DFT results

Cd4Mg3HgS4Se4 (P3m1) by PBE -> hole conductivity effective mass (directional harmonic mean) 0.365 m_e
tetragonal Cs₃TlSn₂Cl₁₂ (P-4m2, no. 115) by LDA (remark: doubtful) -> hole conductivity effective mass (directional harmonic mean) 1.787 m_e